{"compound": "Pt_5 cluster on the clean wurtzite ZnO(10-10) surface", "system": "lowest heaped or upright form", "method": "r²SCAN+rVV10", "shortest Pt-Pt distance in the cluster [Å]": 2.48, "minimum distance to surface O atoms [Å]": 2.06, "cluster net charge from Bader analysis [e]": -0.09, "net spin magnetisation of the cluster by Hirshfeld partitioning [μ_B]": 0.1, "E_adh, frozen free-cluster reference (positive = bound) [eV]": 7.38}
{"compound": "Si(nPr)(OMe)3 adsorbed on amorphous Si3N4 with 4.3 NH2 and 4.3 NH per nm²", "system": "coverage 0.43 per nm², intact", "method": "r²SCAN+rVV10", "remark": "one small patch, and a learned potential made the glass; the surface is metastable, as it has a lower form", "sum of the net atomic Bader charges over the adsorbate [e]": -0.01, "shift in the local vacuum level above the surface upon adsorption [eV]": -0.07}
{"compound": "dissociation of adsorbed MoBr4 into MoBr3* and Br* on Si-terminated t-MoSi2(112) (tetragonal)", "method": "RPBE//rev-vdW-DF2", "remark": "it probably has a faster way to split; the top lies below the separated reactants or products", "E_TS − E_IS, with the adsorbed reactant as initial state [eV]": -0.04, "transition-state energy relative to the gas-phase reactant [eV]": -1.41}
{"compound": "Ge(110) with a single hydrogen atom chemisorbed on each first-layer germanium atom", "system": "etch step (*Ge)(*GeH)2GeH + H2O(g) + NH3(g) → (*Ge)(*GeH)2Ge(OH) + H2(g) + NH3(g) (H2O replacing H, with NH3 as the proton's relay), 1.36 nm² cell", "method": "r²SCAN+rVV10", "r(Ge–O) (newly formed bond, product) [Å]": 1.81}
{"compound": "low quartz (SiO2)", "system": "defect pair of a carbon atom occupying a silicon lattice site and an arsenic atom occupying a silicon lattice site, charge 0, spin 1/2, about C1 symmetry, nucleus: O with 1 Si at 1.62 Å and 1 As at 1.81 Å, 1.81 Å from the atom with the most spin", "method": "HSE06", "remark": "this charge is never the stable one", "a_iso(¹⁷O) [MHz]": -118, "axial component of the ¹⁷O hyperfine tensor, (A∥ − A_iso)/2 [MHz]": -35.2, "¹⁷O quadrupole coupling constant [MHz]": -6.71, "quadrupolar asymmetry parameter η_Q": 0.50, "atomic spin population (Voronoi partitioning) [electrons]": 0.203, "PAW-sphere s spin population of the atom [electrons]": 0.015}
{"compound": "the reaction CCHCHC* → CHCHC* + C* on Si-terminated C54-TiSi2(111)", "method": "RPBE//rev-vdW-DF2", "remark": "not checked against measurements; the surface itself rearranges", "surface reaction energy ΔE, each adsorbate in its own cell [eV]": 0.06}
{"compound": "gas-phase reaction TeEt2 → TeHEt + C2H4", "method": "ωB97M-V//PBE0-D3(BJ)", "remark": "not checked against measurements; spin-contaminated", "ΔH^‡(298 K), single step [kJ/mol]": 255.0, "Δ‡G (one step, 298 K, 1 bar) [kJ/mol]": 252, "Δ‡G (one step, 500 K, 1 bar) [kJ/mol]": 250, "Δ‡G (one step, 700 K, 1 bar) [kJ/mol]": 248}
{"compound": "bare NiSi(010), in the setting Pnma, whose b is the shortest axis", "system": "C atom (in C4H10AlO; bonded to 3 H and C; one of 2 alike) of reacted AlMe2(OiPr) (split into C4H10AlO (on Ni and Si) and CH3 (on Si)), coverage 0.44 per nm²", "method": "PBEsol ΔSCF on r²SCAN+rVV10 geometries", "remark": "not checked against measurements; the thin slab distorts; the surface is metastable, as it has a lower form; other products may be lower", "core-level C 1s binding-energy shift (relative to C bonded to 3 H and C in gaseous AlMe2(OiPr), after adding the adsorbate-free surface's work function) [eV]": -0.66}
{"compound": "gaseous TiF4(CO)", "system": "name: carbonyltetrafluorotitanium", "method": "ωB97M-V//ωB97X-D3(BJ)", "remark": "DFT may falsely share the charge between the ion's pieces", "change in cation energy upon optimization from the neutral structure to loosely bound fragments [eV]": -1.75}
{"compound": "orthorhombic RhSi(001)", "space_group": "Pnma", "system": "outer planes as cut: Rh/Rh/Si/Si at depths of 0.0/0.6/1.5/2.3 Å, axes: 5.6 × 3.1 × 6.4 Å", "method": "r²SCAN+rVV10//rev-vdW-DF2", "remark": "not checked against measurements", "surface energy σ (at mid-range chemical potentials) [J m⁻²]": 3.2}
{"compound": "amorphous 2:3:1 indium-gallium-zinc oxide", "system": "In atom (neighbours O at 2.10, 2.14, 2.14, 2.19, 2.24 and 2.47 Å; nearest metal Zn at 3.01 Å; 4.21 Å from the defect) at an O vacancy (charge +1; the missing O was bonded to 1 In, 1 Ga and 1 Zn; nearest metals In at 1.9 Å, Zn at 2.3 Å, Ga at 2.6 Å, In at 3.0 Å and In at 3.2 Å)", "method": "LAK on r²SCAN geometries", "remark": "a learned potential made the glass; this form is never the stable one in HSE06", "integrated s spin density within the atom's PAW sphere [electrons]": 0.002, "p-orbital spin population in the atom's PAW sphere [electrons]": 0.000, "spin-up minus spin-down d occupation in the atom's PAW sphere [electrons]": 0.000}
{"compound": "HfRh3", "space_group": "Pm-3m", "method": "PBEsol + Boltzmann transport with electron-phonon scattering", "remark": "the same calculation in r2SCAN missed its lab check", "electron-phonon resistivity ρ_e-ph at T = 295 K [uOhm cm]": 11.1, "phonon-limited electron mean free path at 295 K, calculated as ρλ divided by the phonon-limited resistivity [nm]": 6.40}